[r2SCAN ΔSCF on r2SCAN+rVV10 geometries] hydroxylated bixbyite In2O3(111) surface with 3.4 bridging OH groups per nm², surface In atom (bonded to 5 O, and to Cl of the adsorbate; 1.3 Å below the adsorbate-free surface's top heavy atom) beside reacted HfCl4 (split into Cl3Hf (on In and O) and Cl (on In)), surface coverage 0.56 nm⁻² (remark: its lab check passed, but had no case like this; its calibration, in a metal, may not carry over; other products may be lower): In 3d5/2 BE (vs. E_vac of the adsorbate-free surface, one-point calibration to experiment) = 448.72 eV